PET-OMAD-S (machine-learned potential) run on monoclinic SnGe4SeTe4 [Cm], neutral Sn self-interstitial, 30 atoms per supercell, pure elements as reference (remark: doubtful: it includes the strain energy of another functional's geometry) finished: energy of formation = 1.50 eV
PBE+D3 run on Bi3Sb3Se4Te5 [P1], neutral Bi-on-Te antisite (next to 1 Bi and 2 Sb), 30-atom cell, from the pure elements (remark: doubtful: it includes the strain energy of another functional's geometry) finished: energy of formation = 0.57 eV
DFT (PBEsol) run on LaIrSi3 [I4mm], neutral Ir vacancy, 45-atom cell, from the pure elements finished: energy of formation = 3.69 eV
DFT (PBE) run on monoclinic GaAl6As7 [Cm], neutral vacancy on the As sublattice (site 6 of 7), 42 atoms per supercell, pure elements as reference finished: energy of formation = 3.98 eV
SevenNet-l3i5 (machine-learned potential) run on MgZnO2 [R3m], neutral Li interstitial, under +3% of biaxial strain in the (0001) plane ({111} on the underlying cubic axes), 28-atom cell, from the pure elements finished: energy of formation = -0.47 eV
DFT (PBEsol) run on GaAl3B2N6 [Cm], neutral Ga-on-Al antisite (site 1 of 3), 36-atom cell, from the pure elements finished: energy of formation = 1.76 eV
DFT (PBEsol) run on Ni2TiAl [Fm-3m], neutral Al-on-Ni antisite, 32-atom cell, from the pure elements finished: energy of formation = 0.93 eV
PET-MAD-S 1.6 (machine-learned potential) run on SnGe3SSe3 [Pm], neutral Se vacancy (site 3 of 3), 32-atom cell, from the pure elements (remark: doubtful: it includes the strain energy of another functional's geometry) finished: energy of formation = 2.70 eV
WC run on tetragonal HfZrTi2O8 [I-4], neutral Cu interstitial, 24 atoms per supercell, pure elements as reference (remark: doubtful: it includes the strain energy of another functional's geometry) finished: energy of formation = 4.28 eV
AM05 run on WMoSi4 [Cmmm], neutral Mo vacancy, 36-atom cell, from the pure elements (remark: doubtful: it includes the strain energy of another functional's geometry) finished: energy of formation = 4.01 eV
DFT (PBE) run on rhombohedral InAlPAs [R3m], neutral As self-interstitial, 28 atoms per supercell, pure elements as reference (remark: doubtful: it includes the strain energy of another functional's geometry) finished: energy of formation = 3.18 eV
MACE-MPA-0 (machine-learned potential) run on KFe2As2 [I4/mmm], neutral As-on-Fe antisite, 25-atom cell, from the pure elements finished: energy of formation = 1.22 eV